DFT results

Formula	Functional	Remark	n-type SBH [eV]	p-type SBH [eV]
TaSi2(0001)/AlInAs2(100) [zincblende (110)] stack	r2SCAN+rVV10 with HSE06 band edges	this method failed a lab check: a barrier's change between two metals on one substrate	0.61	0.78